SrAg$_{3}$Zn [P6$_{3}$/mmc] by DFT (r2SCAN) → E$_{form}$ -0.1 eV per atom
RbPu(AsO$_{4}$)$_{2}$ [C2/m] by r2SCAN+U → E$_{form}$ -2.0 eV per atom
Sr$_{2}$Sb$_{2}$Te [I4/mmm] by r2SCAN+rVV10 → E$_{form}$ -1.2 eV per atom
KTl2MnBr6 [P-1] by r2SCAN+U+rVV10 → E$_{form}$ -1.1 eV per atom
Sr(OH)At [Pnma] by DFT (r2SCAN) → E$_{form}$ -1.9 eV per atom
NaPu3Cl8 [R-3m] by r2SCAN+rVV10 → E$_{form}$ -2.4 eV per atom
Pu2C3-type Yb$_{2}$C$_{3}$ by DFT (r2SCAN) → E$_{form}$ -0.3 eV per atom
RbV$_{2}$MoO$_{8}$ [P-1] by r2SCAN+U → E$_{form}$ -2.3 eV per atom
(H3O)(HF)3F [P-1] by r2SCAN+rVV10 → E$_{form}$ -1.5 eV per atom
Sr$_{2}$Mg$_{6}$Al [C2/m] by DFT (r2SCAN) → E$_{form}$ -0.1 eV per atom
MgMnAu$_{2}$ [Fm-3m] by DFT (r2SCAN) → E$_{form}$ -0.5 eV per atom
HfMnCo2 [P4/mmm] by DFT (r2SCAN) → E$_{form}$ -0.3 eV per atom